Calculated properties

WMg₃O₆ (P2₁/c) / HSE06 / computed VBM–CBM gap 4.66 eV
InScS₂ (P6₃/mmc), (0001)-oriented surface / r2SCAN / ionisation energy 4.72 eV
Pd₅Co₃ (Cmmm) / r²SCAN+rVV10 / enthalpy of formation 0.03 eV per atom
rock-salt SnSe (Fm3̄m), (110)-oriented surface / r²SCAN+rVV10 / specific surface energy 0.36 J m-2
Ta₄HfBa₃O₁₅ (P4/mbm), (100)-oriented surface, against: InP / HSE06, as a correction to r²SCAN+rVV10 (remark: a learned potential puts a cut that couldn't be used 0.41 J/m² lower) / ionization potential from the HSE06 hybrid functional 6.90 eV / electron affinity χ calculated with HSE06 3.10 eV
IrSnSe (P2₁), (001)-oriented surface / r2SCAN (remark: may be polar) / specific surface energy 1.02 J m-2
Bi₈AlNi₈Pr₇ (F4̄3m) / HSE06 (remark: 4f moments left out) / magnetization M 0.00 μ_B/atom
Ga₈HfC₇ (R3̄m) / r2SCAN / theoretical density 6.93 g cm⁻³ / energy above the convex hull of competing phases 393 meV/atom / cohesive energy of the solid 4.89 eV per atom
Al₃Gd₂ (Fdd2) / r2SCAN / maximum magnetic moment on an individual atom 7.33 μB / magnetization 1.60 T / absolute DOS spin polarization at E_F 8 % / magnetic energy difference ΔE = E_other − E_FM (lowest-energy other order) 33 meV per magnetic atom
CaThN2 (R-3m) / r2SCAN / shear modulus of elasticity 74 GPa / tensile modulus 186 GPa
MoZrSi (Pnma) / LDA / theoretical density 7.36 g cm⁻³ / energy above the convex hull of competing phases -55 meV/atom / DOS at E_F 0.47 per eV per atom
chalcopyrite AgAlSe2 (I-42d) / HSE06+D3 / magnetization M 0.00 μ_B/atom